crystal; case; theory; remark; minimum Cl-Hf distance between adsorbate Cl and surface Hf [angstrom]; minimum Hf-O distance between adsorbate Hf and surface O [angstrom]; largest change in Hf-Cl bond length on adsorption [angstrom]
HfCl4 adsorbed on bare amorphous HfO2; coverage 0.84 per nm², intact; r2SCAN+rVV10; "partly dissociated, with a bond stretched by over 18%; one small patch, and a learned potential made the glass; at best metastable, as a reacted form is lower in r2SCAN+rVV10"; 2.44; 2.04; 0.507